Task: estimate the r2SCAN ΔSCF on r2SCAN+rVV10 geometries result for a surface Ru atom (bonded to H and 9 Ru; 1.2 Å below the adsorbate-free surface's top heavy atom) beside adsorbed atomic H on Ru(0001)-p(2×2)-O (θ = 1/4, hcp sites) (surface concentration Γ = 0.99 nm⁻²).
Answer: Ru 3d5/2 XPS peak position on a Fermi-referenced binding-energy scale calibrated with one measured line 279.51 eV, XPS chemical shift of Ru 3d5/2 from the substrate component -0.49 eV, Ru 3d5/2 BE shift from the substrate line (initial-state part only) -0.41 eV and Ru 3d5/2 core-level shift from the substrate line (final-state part only) -0.08 eV